TlGaTeSe (Ima2) by PW91 (remark: doubtful: it includes the strain energy of another functional's geometry) => energy relative to the composition-weighted average of TlGaTe₂ and TlGaSe₂ in their I4/mcm forms 10.43 meV atom⁻¹